Computed values

Al3Ag (space group Pm-3m) was studied in GGA-PBE, where its volume equals 16.9 Å³ per atom.